formula & symmetry & system & method & remark & result \\
\hline
C3 Hf1 Ta1 V1 & P3m1, #156 & - & PET-OMAD-S (machine-learned potential) & - & volume 10.6 Å³ per atom \\
ordered Pt$_2$Ge$_{0.5}$Si$_{0.5}$ & P-6m2, #187 & - & PET-OMat-S (machine-learned potential) & without LO-TO splitting & highest zone-center phonon frequency 329 cm⁻¹ \\
iron trigallide (FeGa$_3$) & P4$_2$/mnm, #136 & +2.4% equibiaxial strain in (001) & DFT-PBEsol & - & energy relative to the unstrained cell 10.36 meV/atom; mean in-plane stress, positive in tension 4.333 GPa \\
HfZrO4 & I41/a & - & DFT-PBE & - & energy relative to the Pc structure 13.75 meV/atom \\